PBE predicts that ordered Sn₀.₅Ge₀.₅HfO₄ in Cmm2, orthorhombic has a lattice constant a of 6.735 Å, a lattice constant b of 6.744 Å, a lattice constant c of 6.341 Å, a density of 7.799 g/cm³, a mean distance to the nearest neighbour of 2.002 Å and a shortest distance from Ge to its first shell of neighbours of 1.945 Å.